Computed values

Task: estimate the HISS result for Ti6In2P (space group P-62m).
Answer: calculated bandgap energy 0.0 eV